Calculated properties

At the r²SCAN + T-matrix and Boltzmann transport level, K on Ga's site in β-Ga2O3 in C2/m (octahedral Ga site, charge -2, no free-carrier scattering, 1e20 defects/cm³) (remark: this method missed its lab check on dopants that give free carriers; the defect's scattering is probably a little low) shows a mean defect-induced phonon scattering rate at 1.5 THz of 4.6 ns⁻¹, a mean defect-induced phonon scattering rate at 2 THz of 22 ns⁻¹, a mean defect-induced phonon scattering rate at 3 THz of 110 ns⁻¹, a mean defect-induced phonon scattering rate at 4 THz of 110 ns⁻¹ and a mean defect-induced phonon scattering rate at 6 THz of 88 ns⁻¹.
At the r²SCAN+rVV10 on r²SCAN geometries level, (111) cleavage through a layer of substitutional S on Cu sites in Cu in Fm3̄m (sulfur sheet concentration 6.03/nm², equivalent to 1 in every 3 primitive planar cells, neutral supercell, split at an interlayer distance of 2.06 Å) (remark: not checked against measurements) shows a change in work of separation per S solute atom vs. the undoped crystal, without surface relaxation of -1.47 eV, a rigid-block cohesive strength estimated at the separation of maximum traction in r2SCAN of 13.6 GPa and a relative change in cohesive strength vs. the pure crystal (estimated at the r2SCAN peak-stress separation) of -43.3 %.
According to r2SCAN, diffusion of the interstitial N along the (101)[010] symmetric tilt grain boundary in θ-CuAl2 (remark: not checked against measurements; a lower structure of the clean boundary exists) has a segregation energy relative to the same defect in bulk CuAl₂ (negative = favourable) of -0.51 eV.
According to HSE06, C on Si's site next to Ge on Si's site in β-Si3N4 in P63/m (net spin 1 μB at charge +1 and 0 μB at charge 0, in a metastable form at charge 0) (remark: one vibration describes it poorly; from an extrapolated curve; such values missed their lab check) has a mean number of phonons emitted (Huang–Rhys factor) on relaxing in charge state +1 from the charge 0 geometry of 31.
At the TASK on r²SCAN+rVV10 geometries level, a shorted capacitor of polar (Pca21) Hf0.5Zr0.5O2 (001) on Ti-ended TiN(111) and under Ta(110) (8 cation planes thick, ordered alloy, rock-salt TiN and bcc Ta strained to fit the film, abrupt single-domain model, polarization counted from cubic fluorite, polarized toward the top interface) (remark: the same calculation in HSE06 missed its lab check) shows an electron barrier height for polarization directed away from the interface of 1.25 eV, a Schottky barrier for electrons Φ_Bn (P toward the contact) of 2.02 eV, a Schottky barrier for holes Φ_Bp (P away from the contact) of 4.11 eV and a hole Schottky barrier height with polarization pointing toward the interface of 3.34 eV.
At the DD-PBE0 on HSE06 geometries level, N(O)-V(In) in InGaZnO₄ (indium gallium zinc oxide) in P2/m (Ga and Zn ordered in rows, charge -1, spin 1/2, on the In site with 6 O at a mean 2.19 Å and the O site with 1 Ga and 3 In at a mean 2.15 Å, about C1 symmetry, nucleus: N with 1 O at 1.35 Å, 1 Ga at 2.00 Å and 1 In at 2.23 Å, part of the defect and with the most spin) (remark: this charge is never the stable one; the sign means little, as η is near 1) shows a C_Q(¹⁴N) of -4.72 MHz.
At the r2SCAN level, a freestanding 1.3 nm (110) film of intermetallic Al₃Sc in Pm3̄m (9 atomic layers, Al-terminated on both sides, ordered H adlayer of 4.2 atoms/nm² on the top surface, T = 300 K, transport along [001], projected onto atomic spheres) shows a ballistic conductance projected onto layer 6 from the top (Al + Sc), normalized to the total of 19.0 %, a relative contribution of atomic layer 7 from the top (aluminum) to the ballistic conductance of 4.6 %, a ballistic conductance projected onto layer 8 from the top (Al + Sc), normalized to the total of 20.8 % and a relative contribution of atomic layer 9 from the top (aluminum) to the ballistic conductance of 8.0 %.
According to harmonic transition-state theory on RPBE//rev-vdW-DF2, the step in which adsorbed HfNF₂ and adsorbed H react to give adsorbed HfNF and adsorbed HF on Hf/N-terminated HfN(100) (remark: freeing the products takes more than this barrier; the path's real top is probably higher; a lower minimum lies just before the saddle; only an estimate, as no saddle converged; a reactant or product has no intact minimum) has a log10 of the forward reaction rate per site in s⁻¹ at unit coverages and 200 °C of -13.8, a log10 of the forward reaction rate per site in s⁻¹ at unit coverages and 300 °C of -9.0 and a log10 of the forward reaction rate per site in s⁻¹ at unit coverages and 400 °C of -5.6.
According to r2SCAN, an O atom (bonded to 2 In and 2 Zn; 3.96 Å from the defect) at an O vacancy (charge 0; the missing O was bonded to 2 In and 1 Zn; nearest metals Zn at 1.6 Å, In at 1.7 Å, In at 1.8 Å, In at 3.3 Å and Zn at 3.6 Å) in amorphous In-Zn oxide (In:Zn = 1:2) (remark: not checked against measurements; a learned potential made the glass; with the core hole its sign may differ) has a ΔE_B(O 1s, initial state) with respect to the pristine-film O average of 0.16 eV and an initial-state ΔBE(O 1s) vs. the same atom without the defect of 0.06 eV.
At the HSE06 level, (V_N + F) near the interface of GaN(0001) with overlying Al₂O₃ (at a depth of 6.2 Å in GaN, measured from interface 2 between its N face (0001̄) and Al₂O₃) (remark: one site in one model; not checked against measurements) shows a F binding energy (positive if bound) relative to interstitial F 5.1 Å into GaN, Fermi level at the GaN VBM of 5.50 eV, a ΔE_b (positive if bound) with respect to F_i 5.1 Å deep in the GaN, E_F at midgap(GaN) of 4.68 eV and a F binding energy, interstitial reference 5.1 Å into the GaN (positive = bound), n-type limit with E_F at the GaN CBM of 2.33 eV.
At the r2SCAN level, an O atom (bonded to 3 In and 1 Zn; 2.98 Å from the defect) at an O vacancy with one H 3.4 Å away (charge -1; as H on metal; the missing O was bonded to 2 In, 1 Ga and 1 Zn; the metals nearest to the vacant site are In at 1.9 Å, In at 1.9 Å, In at 2.5 Å, Zn at 2.5 Å and Ga at 3.3 Å) in amorphous In-Ga-Zn oxide (In:Ga:Zn = 3:1:1) (remark: not checked against measurements; a learned potential made the glass; metals trap two of the electrons, and in HSE06 such forms are almost never as stable as charge +1; without the cell's charged background, about 0.2 eV higher per unit of positive charge; with the core hole its sign may differ) shows a ΔE_B(O 1s, initial state) with respect to the pristine-film O average of -0.09 eV and an initial-state ΔBE(O 1s) vs. the same atom without the defect of -0.05 eV.
At the PBE0-D3(BJ)//ωB97X-D3(BJ) level, the gas-phase dissociative electron attachment e⁻ + Ti(GeH3)(NMe2)3 → Ti(NMe2)3⁻ + GeH3 (remark: not checked against measurements; a ground state's spin is unsure) shows a reaction threshold energy from thermochemistry at 0 K of 2.38 eV.
According to CCSD(T) with measured sublimation enthalpies, the reaction Rh(hfac)(CO)2(g) + 2 HCOOH(g) → Rh(s) + CF3CHO(g) + 7 CO(g) + 1/2 H2(g) + 3 HF(g) (hfac: hexafluoroacetylacetonate) has a heat of reaction at 298 K (ΔH) of 2.50 eV.
At the PBEsol on r²SCAN geometries level, a Re(W) center in W₂C (tungsten carbide) in P3̄1m (remark: not checked against measurements) shows a dissolution energy of Re with elemental bulk Re and W as reference states of 0.53 eV.
At the rev-vdW-DF2 level, an ordered monolayer of the thiol C11H22S (R-SH → RS* + ½ H2, R = undec-10-enyl) on bare Ta(110) (5.21 molecules per nm², 2 per cell) (remark: this kind of calculation missed its lab check) shows a monolayer height, measured from the uncoated surface's highest atom to the molecules' highest atom with H omitted of 14.2 angstrom.
According to ωB97X-D3(BJ), the transition state of the gas-phase protolysis WOCl3F + HCl → WOCl4 + HF (singlet path) has a H···F separation in the nascent bond of 1.13 angstrom and a Mayer bond order (MBO) of the H–F bond being formed of 0.49.
At the r2SCAN level, orthorhombic Pca2₁ ZrO₂ ((101)-oriented film under +1% epitaxial (biaxial) strain, coherent switching by the shift-across (SA) path through Pbcm) (remark: not checked against measurements) shows a ferroelectric switching barrier of 161.6 meV per formula unit and a c-axis spontaneous polarization, half the polarization change on switching of 69.5 μC/cm2.
At the HSE06 on r²SCAN geometries level, interstitial Au in amorphous InGaZnO₄ (charge state q = +1, electron chemical potential at midgap, average over the cells' most stable sites) (remark: not checked against measurements; a learned potential made the glass) shows a solution energy with a gas-phase Au atom as reference of -2.45 eV.
At the HSE06 on r²SCAN geometries level, an O atom (bonded to 2 In and 2 Zn; 3.26 Å from the defect) at an O vacancy (charge 0; the missing O was bonded to 1 In and 3 Zn; nearest metals Zn at 1.5 Å, Zn at 2.0 Å, Zn at 2.4 Å, In at 2.5 Å and Zn at 3.1 Å) in amorphous In-Zn mixed oxide with a molar In-to-Zn ratio of 1:5 (remark: such values missed their lab check; a learned potential made the glass) shows a C_Q (e²qQ/h) of ¹⁷O of -2.40 MHz.
According to PBEsol with a finer k-mesh on r²SCAN+rVV10 geometries, a shorted capacitor of wurtzite Al0.67Sc0.33N (0001) on Pt(111) and under W-ended WN(0001) (8 cation planes thick, ordered alloy with zigzag chains of the rarer cation, fcc Pt and NiAs-type WN strained to fit the film, abrupt single-domain model, polarized away from the top interface) (remark: the same calculation in HSE06 missed its lab check) has an electron barrier height for polarization directed away from the interface of 0.53 eV, a Schottky barrier for electrons Φ_Bn (P toward the contact) of 1.90 eV, a Schottky barrier for holes Φ_Bp (P away from the contact) of 2.39 eV and a hole Schottky barrier height with polarization pointing toward the interface of 1.02 eV.
According to HSE06 at r²SCAN's lattice, Nᵢ-Nᵢ in w-AlN (charge state +1, C1 symmetry) has an average N–N bond length over 2 neighbors, for the other of the defect's two N atoms of 1.367 angstrom and an average N-N bond length to 2 neighbors, for one of the defect's two N atoms of 1.367 angstrom.
According to r²SCAN-D4//ωB97X-D3(BJ), an intermediate of the gas-phase oxidative addition NbCp(CO)3 + SiH2Cl2 → NbH(SiHCl2)Cp(CO)3 (spin singlet, original and newly formed bonds coexisting) (remark: not checked against measurements) has a H − H(separated reactants) at 298 K of -102.2 kJ mol⁻¹.
At the PBEsol on HSE06 geometries level, Zn on Ga's site next to a vacancy of Ga in wurtzite GaN in P63mc (charge -1, spin 3/2, about C1 symmetry, nucleus: Ga with 4 N at 1.93 to 1.95 Å, 3.86 Å from the atom with the most spin) (remark: the isotropic part lacks core polarization) shows a gallium-69 contact hyperfine constant of -26.4 MHz and a b(⁶⁹Ga) (axial hf term, A∥ = a + 2b) of -0.66 MHz.
At the r2SCAN level, Cl trapped at a vacancy of Ru in RuTi in Pm-3m (Cl next to 4 Ti and 1 Ru) shows a minimum Cl-Ti distance of 2.35 angstrom, a minimum Cl-Ru distance of 2.38 angstrom and an off-center displacement of Cl from the vacancy at the nearest ideal Ru site of 0.84 angstrom.